First-principles data

The band of the bend of OH bonded to B (mixed with the Si-O stretch of O bonded to B and Si; B-O stretch of O bonded to B and Si; the higher in wavenumber of 2 such; one mode per cell) at the reacting site before the step B-O-H* + HfCl4 → B-O-HfCl3* + HCl (earlier: BCl3 binds at O-H and loses Cl as HCl, then H2O replaces the grafted group's Cl with OH, releasing HCl (twice)) on α-cristobalite SiO2(101) with 4.9 single silanols per nm² (1.6 nm² cell) was studied in r2SCAN+rVV10 (remark: not checked against measurements), where its infrared intensity (per cell, field normal to the surface) equals 80 km/mol.
The band of the symmetric N-C stretch of CH3 bonded to N (mixed with the rock of CH3 bonded to N; the higher in wavenumber of 2 such; 2 modes per cell) at the reacting site after the step HfCp(NMe2)3 → Hf(C5H5)(NMe2)2* + NMe2* on bare Si(100), with buckled dimers (p(2×2)) (1.2 nm² cell) was studied in r2SCAN+rVV10 (remark: not checked against measurements; the product may have lower forms), where its infrared intensity (per cell, field normal to the surface) equals 37 km/mol.
Within r2SCAN+rVV10, the band of the Ga-O stretch of O bonded to Ga and Si (mixed with the symmetric Si-C stretch of CH3 bonded to Si; Si-O stretch of O bonded to Ga and Si; one mode per cell) at the reacting site before the step O-H* + O-SiMe2(NMe2)* → (O)2SiMe2* + HNMe2 (earlier: SiMe2(NMe2)2 binds at O-H and loses NMe2 as HNMe2) on amorphous InGaZnO<sub>4</sub> slab bearing 6.9 OH per square nanometer of surface (computational cell 1.2 nm² in area) (remark: not checked against measurements; one small patch, and a learned potential made the glass) is found to have an infrared intensity (per cell, field normal to the surface) of 2.0 km/mol.
The band of the Si-N stretch of NH2 bonded to Hf and Si (one mode per cell) at the reacting site after the step N-H* + Hf(NEtMe)4 → N-Hf(NEtMe)3* + HNEtMe on β-Si<sub>3</sub>N<sub>4</sub>(0001) functionalized with NH<sub>2</sub> at 6.0/nm² and NH at 6.0/nm² (computational cell 1.5 nm² in area) was studied in rev-vdW-DF2 (remark: not checked against measurements; the product may have lower forms), where its infrared intensity (per cell, field normal to the surface) equals 14 km/mol.
The band of the rock of CH3 bonded to C (mixed with the twist of CH2 bonded to C and Zn; the highest in wavenumber of 4 such; one mode per cell) at the reacting site before the step ZnEt* → Zn* + Et* (earlier: ZnEt2 dissociates at its bond to Et) on bare Ru(0001) surface (computational cell 1.0 nm² in area) was studied in rev-vdW-DF2 (remark: not checked against measurements), where its infrared intensity (per cell, field normal to the surface) equals 0.0 km/mol.
The band of the rock of CH3 bonded to Si (the 3rd highest in wavenumber of 3 such; one mode per cell) at the reacting site after the step Si-H* + SiMe3(NMe2) → Si-SiMe3* + HNMe2 on Si<sub>0.5</sub>Ge<sub>0.5</sub>(100)-(2×1):H (one H bonded to each dimer atom) (computational cell 1.2 nm² in area) was studied in GGA-PBEsol (remark: not checked against measurements; one random arrangement of the alloy; the product may have lower forms; rough, from few k-points), where its infrared intensity (per cell, summed over both in-plane directions) equals 0.2 km/mol.
Within GGA-PBEsol, the band of the symmetric Mo-N stretch of NH2 bonded to two Mo (2 modes per cell) at the reacting site after the step N2H4 → NH2* + NH2* (N2H4 dissociates at its N-N bond) on bare Mo(110) (1.1 nm² cell) (remark: not checked against measurements; the product may have lower forms) is found to have an infrared intensity (per cell, field normal to the surface) of 1.1 km/mol.
The band of the Mo-Cl stretch of Cl bonded to Mo (mixed with the skeletal bend at Mo bonded to Cl, two O and S; one mode per cell) at the reacting site after the step S-H* + MoO2Cl2 → S-MoO2Cl* + HCl on fully passivated Ge(100)-2×1 with one SH on each dimer atom along one side of the row and one H on each along the other (computational cell 1.3 nm² in area) was studied in r2SCAN+rVV10 (remark: not checked against measurements; the product may have lower forms), where its infrared intensity (per cell, field normal to the surface) equals 0.0 km/mol.